LAK on r²SCAN geometries run on amorphous In-Ga-Zn-O (In:Ga:Zn = 5:1:6), O atom (bonded to 4 Zn; 3.60 Å from the defect) at interstitial H (charge -1; as a hydroxyl; nearest metals Zn at 2.3 Å, Zn at 2.3 Å, Zn at 2.5 Å, In at 2.6 Å and Ga at 2.7 Å) (remark: such values missed their lab check; a learned potential made the glass; it may ionize in a larger cell; metals trap two of the electrons, and in HSE06 such forms are almost never as stable as charge +1; includes a lasting rearrangement of the glass) finished: C_Q (e²qQ/h) of ¹⁷O = 1.82 MHz
LAK on r²SCAN geometries run on amorphous In-Ga-Zn-O (In:Ga:Zn = 4:2:3), O atom (bonded to 2 In and 1 Ga; 3.84 Å from the defect) at interstitial H (charge -1; as a hydroxyl; nearest metals Zn at 2.7 Å, Ga at 2.7 Å, Zn at 2.7 Å, In at 2.8 Å and In at 3.0 Å) (remark: such values missed their lab check; a learned potential made the glass; metals trap two of the electrons, and in HSE06 such forms are almost never as stable as charge +1; includes a lasting rearrangement of the glass) finished: C_Q (e²qQ/h) of ¹⁷O = 3.22 MHz
HSE06 on r²SCAN geometries run on melt-quenched amorphous InGaZnO4 (quench rate 270 K/ps), O atom (bonded to 1 In, 1 Ga and 1 Zn; 3.90 Å from the defect) at interstitial H (charge -1; as H on metal; nearest metals In at 1.9 Å, In at 1.9 Å, Zn at 2.9 Å, Ga at 3.1 Å and Zn at 3.7 Å) (remark: such values missed their lab check; a learned potential made the glass; usually not the lowest form at this charge) finished: C_Q (e²qQ/h) of ¹⁷O = 5.83 MHz
LAK on r²SCAN geometries run on amorphous In-Ga-Zn oxide (In:Ga:Zn = 2:1:2), O atom (bonded to 1 In and 3 Zn; 3.73 Å from the defect) at interstitial H (charge +1; as a hydroxyl; nearest metals Ga at 2.3 Å, Zn at 2.5 Å, In at 2.5 Å, Ga at 2.6 Å and Zn at 2.9 Å) (remark: such values missed their lab check; a learned potential made the glass) finished: C_Q (e²qQ/h) of ¹⁷O = 1.46 MHz
HSE06 on r²SCAN geometries run on amorphous In-Ga-Zn-O (In:Ga:Zn = 2:1:1), O atom (bonded to 3 Ga; 3.32 Å from the defect) at an O vacancy holding one H (charge +1; as H on metal; the missing O was bonded to 2 Ga and 1 Zn; nearest metals Ga at 1.8 Å, Zn at 1.9 Å, Ga at 2.6 Å, Ga at 2.7 Å and Ga at 3.7 Å) (remark: such values missed their lab check; a learned potential made the glass) finished: C_Q (e²qQ/h) of ¹⁷O = 6.12 MHz
HSE06 on r²SCAN geometries run on amorphous In-Ga-Zn oxide (In:Ga:Zn = 4:1:1), O atom (bonded to 3 In and 1 Zn; to 2 In and 1 Zn without the defect; 3.24 Å from the defect) at interstitial H (charge +1; as a hydroxyl; nearest metals Zn at 2.3 Å, In at 2.6 Å, Ga at 2.7 Å, In at 2.7 Å and In at 2.9 Å) (remark: such values missed their lab check; a learned potential made the glass; includes a lasting rearrangement of the glass) finished: C_Q (e²qQ/h) of ¹⁷O = 1.68 MHz
r²SCAN with semicore states run on amorphous In-Ga-Zn oxide (In:Ga:Zn = 10:1:1), O atom (bonded to 4 In at 2.07 to 2.41 Å), defect-free, quenched sample 4 (remark: such values missed their lab check; a learned potential made the glass) finished: C_Q (e²qQ/h) of ¹⁷O = -1.52 MHz
HSE06 on r²SCAN geometries run on am-Ga2O3, O atom (bonded to 4 Ga; 2.70 Å from the defect) at interstitial H (charge -1; as a hydroxyl; nearest metals Ga at 2.3 Å, Ga at 2.5 Å, Ga at 2.6 Å, Ga at 2.9 Å and Ga at 3.2 Å) (remark: such values missed their lab check; a learned potential made the glass; metals trap two of the electrons, and in HSE06 such forms are almost never as stable as charge +1; includes a lasting rearrangement of the glass) finished: C_Q (e²qQ/h) of ¹⁷O = -2.98 MHz
HSE06 on r²SCAN geometries run on amorphous oxide of In and Zn in the atomic ratio 5:1, O atom (bonded to 4 In; 2.96 Å from the defect) at an O vacancy holding one H (charge +1; as H on metal; the missing O was bonded to 3 In; nearest metals In at 2.1 Å, In at 2.3 Å, In at 2.5 Å, In at 3.1 Å and In at 3.2 Å) (remark: such values missed their lab check; a learned potential made the glass) finished: C_Q (e²qQ/h) of ¹⁷O = -2.62 MHz
LAK on r²SCAN geometries run on amorphous oxide of Ga and Zn in the atomic ratio 1:5, O atom (bonded to 4 Zn; to 3 Zn without the defect; 3.90 Å from the defect) at an O vacancy (charge +2; the missing O was bonded to 1 Ga and 3 Zn; nearest metals Zn at 2.3 Å, Zn at 2.4 Å, Ga at 2.7 Å, Zn at 2.7 Å and Zn at 3.2 Å) (remark: such values missed their lab check; a learned potential made the glass) finished: C_Q (e²qQ/h) of ¹⁷O = -2.55 MHz
HSE06 on r²SCAN geometries run on amorphous oxide of In and Ga in the atomic ratio 2:1, O atom (bonded to 2 In and 1 Ga at 1.85 to 2.22 Å), undefected host, quenched structure no. 2 (remark: such values missed their lab check; a learned potential made the glass) finished: C_Q (e²qQ/h) of ¹⁷O = 6.09 MHz
HSE06 on r²SCAN geometries run on amorphous In-Ga-Zn-O (In:Ga:Zn = 3:1:2), O atom (bonded to 2 In and 1 Zn; 2.72 Å from the defect) at an O vacancy holding two H (charge 0; as two H on metals; the missing O was bonded to 2 In, 1 Ga and 1 Zn; nearest metals In at 2.1 Å, In at 2.1 Å, Ga at 2.3 Å, Zn at 2.8 Å and Ga at 3.3 Å) (remark: such values missed their lab check; a learned potential made the glass; includes a lasting rearrangement of the glass) finished: C_Q (e²qQ/h) of ¹⁷O = 3.42 MHz
HSE06 on r²SCAN geometries run on amorphous oxide of Ga and Zn in the atomic ratio 5:1, O atom (bonded to 3 Ga; 3.54 Å from the defect) at an O vacancy holding one H (charge -1; as H on metal; the missing O was bonded to 3 Ga; nearest metals Ga at 1.5 Å, Ga at 1.7 Å, Ga at 2.1 Å, Ga at 3.2 Å and Ga at 3.4 Å) (remark: such values missed their lab check; a learned potential made the glass; metals trap two of the electrons, and in HSE06 such forms are almost never as stable as charge +1) finished: C_Q (e²qQ/h) of ¹⁷O = 6.45 MHz
LAK on r²SCAN geometries run on amorphous In-Ga-Zn oxide (In:Ga:Zn = 1:2:1), O atom (bonded to 2 Ga and 1 Zn; 2.91 Å from the defect) at an O vacancy holding one H (charge +1; as H on metal; the missing O was bonded to 1 In, 1 Ga and 1 Zn; nearest metals Ga at 1.8 Å, In at 2.1 Å, Zn at 2.5 Å, Ga at 2.8 Å and Zn at 3.4 Å) (remark: such values missed their lab check; a learned potential made the glass) finished: C_Q (e²qQ/h) of ¹⁷O = 4.78 MHz
r²SCAN with semicore states run on amorphous In-Ga-Zn-O (In:Ga:Zn = 1:1:2), O atom (bonded to 2 In and 2 Zn at 2.03 to 2.20 Å), undefected host, quenched structure no. 4 (remark: such values missed their lab check; a learned potential made the glass; the sign means little, as η is near 1) finished: C_Q (e²qQ/h) of ¹⁷O = -1.68 MHz
DFT (r2SCAN) run on amorphous In-Ga-Zn-O (In:Ga:Zn = 1:4:1), O atom (bonded to 2 Ga and 1 Zn; 3.37 Å from the defect) at interstitial H (charge +1; as a hydroxyl; nearest metals In at 2.5 Å, In at 2.7 Å, Ga at 3.0 Å, In at 3.2 Å and In at 3.3 Å) (remark: such values missed their lab check; a learned potential made the glass; the sign means little, as η is near 1) finished: C_Q (e²qQ/h) of ¹⁷O = 3.83 MHz, asymmetry parameter η of the electric field gradient tensor = 0.97